InSc2YN4 in #99, +0.75% (001) biaxial strain by GW (G₀W₀@r2SCAN) => calculated band-gap energy 1.41 eV
WTaSi2C4 in P3m1 by vdW-DF-cx => average DOS within approximately ±0.2 eV of the Fermi level 0.331 states/eV per atom
AgNaGe2H6 in #6 by PET-OMat-S (machine-learned potential) => heat of formation 0.08 eV per atom
AlGaSSe2 in #9 by PBEsol => mean atomic volume 23.5 Å³/atom
Ti6O in #162, +1.2% uniaxial deformation along [0001] by PET-OMat-S (machine-learned potential) (remark: without LO-TO splitting) => maximum zone-center phonon frequency (no LO-TO splitting) 483 1/cm
MgAgRbCl4 in #107 by OFR2 => calculated band-gap energy 2.60 eV
Ba2SrCu3O6 in C2/m by PBEsol => minimum optical phonon frequency ω_min at the Γ point (imaginary modes negative) 101.8 1/cm
AuRbO2 in #63 by HSE06+BSE => binding energy of the first direct exciton 2.297 eV